First-principles data

According to PBEsol ΔSCF on r2SCAN+rVV10 geometries, a surface Ru atom (bonded to 6 Al and 4 Ru, and to N of the adsorbate; 0.1 Å above the adsorbate-free surface's top heavy atom; one of 2 alike) beside intact adsorbed benzotriazole on pristine RuAl(110) (at a coverage of 1.00/nm²) (remark: its lab check passed, but had no case like this) has a Ru 3d5/2 binding energy shift relative to the substrate peak of 0.17 eV.